Crystal & Symmetry & System & Method & Remark & Result \\
\hline
MgNi$_{2}$Sn & Fm-3m & - & PBEsol + Boltzmann transport & the same calculation in r2SCAN missed its lab check & EMFP at 295 K (ρλ product / phonon-limited resistivity) 10.0 nm; current-weighted electron MFP at 295 K 13.7 nm \\
SiF$_{2}$I$_{2}$_ads → SiF$_{2}$I_ads + I_ads on silicon-terminated tetragonal MoSi$_{2}$(112) & - & - & harmonic transition-state theory on optB88-vdW//rev-vdW-DF2 & the same calculation in rev-vdW-DF2 missed its lab check on barriers & log₁₀ of the forward rate constant k$_{f}$ (s⁻¹) at 200 °C 10.2; log₁₀ of the forward rate constant k$_{f}$ (s⁻¹) at 300 °C 10.6; log₁₀ of the forward rate constant k$_{f}$ (s⁻¹) at 400 °C 10.9; log10 of the reverse rate constant in s⁻¹ at 300 °C, per site at unit coverages -2.3; log10 of the reactive sticking coefficient at 300 °C -1.1 \\
an isolated pair of neutral Be and Pt atoms & - & lowest electronic state found, spin-unrestricted & scalar-relativistic r²SCAN & - & net number of unpaired electrons at 0.15 Å 2; net number of unpaired electrons at 0.2 Å 2; net number of unpaired electrons at 0.25 Å 2; net number of unpaired electrons at 0.3 Å 0.00; net number of unpaired electrons at 0.35 Å 0.00; net number of unpaired electrons at 0.4 Å 0.00 \\
zincblende Si$_{0.5}$Ge$_{0.5}$ & - & hydrogen–oxygen complex (H$_\text{i}$–O$_\text{i}$), an ordered alloy, charge 0, spin 1/2, about Cs symmetry, nucleus: O with 1 Si at 1.63 Å and 1 Ge at 1.85 Å, part of the defect, 2.6 Å from the atom with the most spin & PBEsol on HSE06 geometries & this charge is never the stable one; the sign means little, as η is near 1 & ¹⁷O C$_{Q}$ -4.63 MHz \\
alpha-GaN & - & germanium–lithium complex (Ge$_\text{Ga}$–Li$_\text{Ga}$), charge -1, Cs symmetry, local vibrational mode: the highest of 8, mostly of atoms other than the defect's Li & DFT (r2SCAN) & may lie within the host's longitudinal optical band & modal KE fraction (N neighbour, 2.08 Å from defect Li) 0.70; kinetic energy distribution (KED) fraction for one germanium atom in the vicinity of the defect 0.04; proportion of the vibrational mode's kinetic energy carried by an N neighbour 2.01 Å away from the Li of the defect (greater share of 2 such neighbours) 0.04; proportion of the vibrational mode's kinetic energy carried by an N neighbour 2.01 Å away from the Li of the defect (lesser share of 2 such neighbours) 0.03 \\
elementary step (CH$_{3}$)$_{3}$CNH* + * → (CH$_{3}$)$_{3}$CN* + H* on TaSi$_{2}$(10-12) with Si termination & - & - & optB88-vdW//rev-vdW-DF2 & the same calculation in rev-vdW-DF2 missed its lab check & transition-state energy relative to the adsorbed reactant 1.19 eV \\
the aqueous conversion of [AsO2(C2H3O2)(OH)]⁻ (distorted tetrahedral, singlet, ligand bound by 1 carboxyl O) to [AsO(C2H3O2)(OH)3]⁻ (trigonal bipyramidal, singlet, ligand bound by 1 carboxyl O) & - & balanced by liquid water; ligand, in any protonation state: acetate & r²SCAN-D4/SMD//B3LYP-D4 with no outer waters & not checked against measurements & standard ΔG at 25 °C 1.2 kJ/mol \\
α-quartz SiO$_{2}$ & P3$_{2}$21 & fluorine–phosphorus complex (F$_\text{O}$–P$_\text{Si}$), charge state +1, total spin 1/2, approximate point group C1 & hybrid DFT (HSE06) & this charge is never the stable one & integrated spin density summed over all F sites 0.00 electrons; integrated spin density summed over all O sites 0.42 electrons; integrated spin density summed over all P sites 0.57 electrons; integrated spin density summed over all Si sites 0.01 electrons \\
the gas-phase dissociative ionization e⁻ + Rh(PH3) → Rh⁺ + PH3 + 2 e⁻ & - & - & r²SCAN-D4//ωB97X-D3(BJ) & not checked against measurements; an atom's spin-orbit lowering may be too small & thermochemical threshold at 0 K 9.60 eV \\
CHF$_{3}$ adsorbed on the amorphous HfO$_{2}$ surface carrying 6.7 OH per square nanometre & - & undissociated, 0.84 molecules/nm² & HSE06-D3//r²SCAN+rVV10 & not checked against measurements; one small patch, and a learned potential made the glass & adsorption energy (negative if bound) -0.56 eV \\
Al–O bond cleavage in Al(OH)F(H$_{2}$O)-OAl(OH)$_{2}$(H$_{2}$O) (a cluster model of Al$_{2}$O$_{3}$) by F⁻ in aqueous solution & - & plus 3 explicit H2O, etchant conc. 1 M, route beginning with attachment of the incoming group to the metal & LC-ωPBE-D3(BJ)/SMD//B3LYP-D4 & this method missed its lab check; includes the metal's uptake of water; the metal may hold too few waters; forms with a further bridge, which can be much lower, were left out & free energy of the pre-reaction complex with respect to the isolated reactants at 25 °C 0.6 kJ/mol; ΔG‡(TS1) vs. separated reactants (Al–F formation + H transfer, 25 °C) 10.3 kJ/mol; ΔG(separated reactants → intermediate) at 25 °C, with the bond still intact and a new ligand other than water on the metal -30.7 kJ/mol; Gibbs energy at 25 °C of the second transition state, where the aluminum–oxygen bond breaks, referenced to infinitely separated reactants -5.1 kJ/mol; relative free energy of the product complex (PC) at 25 °C, with the sum of the isolated reactants set to zero -18.7 kJ/mol \\
Al3Sc & - & (332) surface, L12 structure, unreconstructed, vicinal to (111), lowest-energy edge termination in PBEsol at midway chemical potentials, whose least coordinated atom is Al with 7 neighbours, with 0.33 fewer Sc atoms per period than the crystal and its terraces would have & RPBE on rescaled PBEsol geometries & not checked against measurements & E$_{vac}$ − E$_{F}$ 4.08 eV \\
an O vacancy near the interface of monoclinic HfO2(001) on amorphous SiO2 & - & 6.0 Å into the amorphous SiO2 from interface 1, total charge 0, reaction: Si-Si + H2 → Si-H + H-Si & RPBE & one path at one site in one model; an end point may not be fully relaxed; the path dips below its start; the reactants have a lower arrangement; not checked against measurements & forward energy barrier 2.42 eV; E$_{FS}$ − E$_{IS}$ 0.03 eV \\
added La atom in a-ZrO$_{2}$ & - & E$_{F}$ = E$_{g}$/2 above the VBM & HSE06 on r²SCAN geometries & not checked against measurements; a learned potential made the glass; this method may prefer other sites & most stable charge state 3 e \\
bare, distorted (100) surface of cubic TaN & - & C atom (bonded to 3 H and N; one of 4 alike) of intact adsorbed SiMe2(NMe2)2, coverage = 0.65/nm2 & r²SCAN on r²SCAN+rVV10 geometries & the thin slab distorts; the surface is metastable, as it has a lower form; partly dissociated, with a bond stretched by over 18% & Bader charge on C in the ground state 0.31 e; difference between the highest and lowest initial-state C 1s shifts of like atoms 0.09 eV \\
interstitial hydrogen at the coincidence boundary between NiAl(110) and the O-terminated (0001) surface of α-quartz SiO$_{2}$ & - & interfacial solute density of one atom per 1.74 nm², 15:8 surface cells in coincidence at 30°, SiO$_{2}$ side strained by 2.9% and 0.8% & DFT (r2SCAN) & this method missed its lab check; an idealized interface, with no sites tried inside the SiO2; the partner has distorted; the conductor would break within itself first; the fracture surfaces are metastable; the bare oxygen-rich face may have a lower form & free-surface minus interface segregation energy per solute atom (Rice-Wang, negative = embrittling), with the solute on the NiAl fracture surface 0.02 eV; solute effect on work of separation, ΔW$_{sep}$ per unit area, solute on the NiAl cleavage surface 0.00 J m-2 \\
Ge & Fd-3m & periodically ordered alloy containing 1 Pb_Ge per 16 Ge lattice sites, electrically neutral F-43m cell of Ge$_{15}$Pb, tensile test along [111], fully relaxed apart from the imposed strain & DFT (r2SCAN) & - & relative change in volume ΔV/V$_{0}$ under 15% tensile strain 11.4 %; relative change in volume ΔV/V$_{0}$ under 16.5% tensile strain 12.4 %; relative change in volume ΔV/V$_{0}$ under 17.5% tensile strain 13.1 %; relative change in volume ΔV/V$_{0}$ under 18.8% tensile strain 14.2 %; relative change in volume ΔV/V$_{0}$ under 20% tensile strain 14.6 % \\
SrTiO$_{3}$ (perovskite, 4 f.u. cell, 1 Ce in place of Ti) & - & sp. gr. P1, zero external stress & r²SCAN+rVV10 & not checked against measurements & effective coordination number of Ce 6; max. Ce displacement from ideal site 0.06 angstrom; average Ti–ligand bond length 1.933 angstrom; minimum first-shell bond length R$_{min}$ of Ti 1.807 angstrom; effective coordination number of Ti 5.2; max. Ti displacement from ideal site 0.23 angstrom \\
low-density a-InGaZnO$_{4}$ model with ρ = 5.53 g·cm⁻³ & - & O atom (bonded to 1 In, 2 Ga and 1 Zn at 1.89 to 2.24 Å), quenched, defect-free, sample ID 8 & LAK on r²SCAN geometries & such values missed their lab check; a learned potential made the glass & ¹⁷O NMR quadrupolar coupling parameter C_Q -3.18 MHz \\
CH$_{3}$CHNCH$_{3}$ adsorbed on the Ru(10-11) surface & - & - & detailed balance with unit sticking on r²SCAN+rVV10//rev-vdW-DF2 & the same calculation in rev-vdW-DF2 missed its lab check on binding energies & common logarithm of the desorption rate coefficient k$_{des}$ in s⁻¹ at 200 °C -9.0; common logarithm of the desorption rate coefficient k$_{des}$ in s⁻¹ at 300 °C -4.2; common logarithm of the desorption rate coefficient k$_{des}$ in s⁻¹ at 400 °C -0.9 \\
bare CoSi2(111), ending in a Si-Co-Si trilayer & - & C atom (bonded to H and 2 C; one of 5 alike) of intact adsorbed aniline, coverage 0.91 per nm² & PBEsol ΔSCF on r²SCAN+rVV10 geometries & not checked against measurements & C 1s CLS after adding the surface's pre-adsorption work function (ref. C in gas-phase aniline, bonded to H and 2 C, non-H neighbours at 1.39 and 1.39 Å) -0.43 eV \\
gaseous Se(CF3)Cl⁻ & - & doublet, anion of: chloro(trifluoromethyl)selenium & ωB97X-D3(BJ) & - & ZPE 0.395 eV; smallest harmonic wavenumber 44 1/cm; highest harmonic frequency 1128 1/cm \\
H on O's site in a stack of amorphous HfO2 and amorphous SiO2 between TiN(001) electrodes with 1.7 more O per nm² & - & interface 1 (with the amorphous HfO$_{2}$), 2.1 Å from the electrode's outermost plane, site with 2 Hf + 1 Ti neighbours, 8.6×10¹³ per cm² & LAK & one site in one model; not checked against measurements & E$_{form}$ (E$_{F}$ = electrode Fermi level, μ referenced to molecular H$_{2}$ and O$_{2}$) 5.31 eV \\
amorphous In-Ga-Zn-O (In:Ga:Zn = 2:1:1) & - & In atom (neighbours O at 2.05, 2.05, 2.15, 2.16 and 2.29 Å; nearest metal Zn at 2.98 Å; 5.14 Å from the defect) at an O vacancy (charge +1; the missing O was bonded to 2 In and 1 Ga; nearest metals Ga at 1.8 Å, In at 2.1 Å, In at 2.4 Å, In at 2.8 Å and Ga at 3.4 Å) & HSE06 on r²SCAN geometries & a learned potential made the glass; this form is never the stable one in HSE06 & s contribution to the local spin moment in the PAW sphere 0.002 electrons; p-projected spin density integrated over the atomic PAW sphere 0.002 electrons; d spin density integrated over the atom's PAW sphere 0.000 electrons \\